Computed values

| compound | space group | case | theory | remark | substitution energy E$_{sub}$ [eV] |
|---|---|---|---|---|---|
| Al1 C1 Zr3 | No. 63 | sodium substitutional on zirconium (15-fold site), 1/18 substitution | BEEF-vdW | doubtful: it includes the strain energy of another functional's geometry | 3.15 |
| Al1 Ge4 Pt3 Y2 | No. 115 | lead substitutional on germanium (site 3 of 3), 1/16 substitution | AM05 | doubtful: it includes the strain energy of another functional's geometry | 1.80 |
| wolframite-type ScNbO4 | P2/c | In substituting for Sc, 1 in 4 | r2SCAN | - | 5.20 |
| Cu3 Na1 O12 V4 | No. 204 | zinc substitutional on copper, 1/6 substitution | PBEsol | - | -1.38 |
| Au1 F6 Sb1 | No. 2 | chlorine substitutional on fluorine (site 2 of 3), 1/24 substitution | PBEsol | - | 1.09 |
| Cu3 In4 Ni5 | No. 156 | gold substitutional on copper (next to 5 In and 9 Ni), 1/9 substitution | PBEsol | - | 0.15 |
| L12 PdCu$_3$ | - | scandium substitutional on palladium, 1/8 substitution | SCAN+rVV10 | doubtful: it includes the strain energy of another functional's geometry | -0.08 |
| B2 Ir3 U1 | No. 191 | rhodium substitutional on iridium, 1/18 substitution | PET-OMat-S (machine-learned potential) | - | -0.07 |
| Ge2 Ni2 Pd1 | No. 1 | gold substitutional on palladium (12-fold site), 1/6 substitution | LDA | doubtful: it includes the strain energy of another functional's geometry | 1.05 |
| As1 Cu3 S4 | No. 215 | gold substitutional on arsenic, 1/4 substitution | WC | doubtful: it includes the strain energy of another functional's geometry | 0.67 |
| Ir1 Sc2 | No. 227 | ruthenium substitutional on iridium, 1/8 substitution | TM | doubtful: it includes the strain energy of another functional's geometry | 1.04 |
| Ni1 Si2 Zr1 | No. 63 | cobalt substitutional on nickel, 1/8 substitution | HSE06 | - | 0.46 |
| YSeF | P4/nmm | O substituting for F, 1 in 16 | LDA | doubtful: it includes the strain energy of another functional's geometry | 1.22 |
| La5Ag2Sn | I4/mcm | K substituting for La (12-fold site), 1 in 20 | PET-MAD-S 1.6 (machine-learned potential) | - | 1.14 |
| calcium nickel nitride | No. 131 | carbon substitutional on nitrogen, 1/8 substitution | LDA | doubtful: it includes the strain energy of another functional's geometry | 2.78 |
| TiSnS3Se | Imm2 | Te substituting for Se, 1 in 6 | HSE06 | - | 0.60 |
| Mn3Fe6PdNi2 | P4mm | Co substituting for Ni (next to 8 Fe and 4 Mn), 1 in 8 | PBEsol | doubtful | 0.08 |
| H1 K3 Te1 | No. 221 | sulfur substitutional on tellurium, 1/8 substitution | r2SCAN | - | 0.43 |
| Cu1 P1 Zr4 | No. 124 | boron substitutional on phosphorus, 1/4 substitution | r2SCAN | - | 2.17 |
| ordered Sn$_{0.3}$Ge$_{0.6}$Si$_{0.1}$ | No. 8 | lead substitutional on tin (site 1 of 3), 1/9 substitution | HSE06 | - | 0.58 |
| molybdenite (molybdenum disulfide) | No. 194 | germanium substitutional on molybdenum, 1/8 substitution | LDA | doubtful: it includes the strain energy of another functional's geometry | 5.25 |
| CrB-type zirconium monosilicide | - | germanium substitutional on silicon, 1/12 substitution | optB88-vdW | doubtful: it includes the strain energy of another functional's geometry | 0.27 |
| ordered In$_{0.75}$Ga$_{0.25}$P$_{0.75}$As$_{0.25}$ | No. 38 | zinc substitutional on gallium, 1/4 substitution | r2SCAN+D3(BJ)-ATM | - | 0.93 |
| Al1 As5 Ga5 Sb1 | No. 6 | lead substitutional on aluminum, 1/4 substitution | PBEsol | - | 1.75 |
| D024 TiPt3 | P63/mmc | Ga substituting for Pt (site 1 of 2), 1 in 24 | PBEsol | - | 0.55 |
| Co1 Ta2 | No. 140 | bismuth substitutional on tantalum, 1/16 substitution | BLYP | doubtful: it includes the strain energy of another functional's geometry | 2.23 |
| Zr$_3$AlC$_2$ MAX phase | No. 194 | lead substitutional on zirconium (6-fold site), 1/18 substitution | PBEsol | - | 7.58 |
| tetragonal perovskite strontium hafnate | - | magnesium substitutional on hafnium, 1/8 substitution | TM | doubtful: it includes the strain energy of another functional's geometry | 7.68 |
| Mg3V2O8 | Cmce | Bi substituting for Mg (site 2 of 2), 1 in 6 | LDA | doubtful: it includes the strain energy of another functional's geometry | 5.79 |
| B1 Pd2 | No. 58 | magnesium substitutional on palladium, 1/16 substitution | r2SCAN | - | 0.32 |
| Cd2 Cu1 Ga1 Te4 | No. 121 | aluminum substitutional on cadmium, 1/8 substitution | HSE06 | - | 1.05 |
| In4GaAlAs6 | C222 | Sn substituting for In (site 1 of 2), 1 in 8 | r2SCAN | doubtful | 1.22 |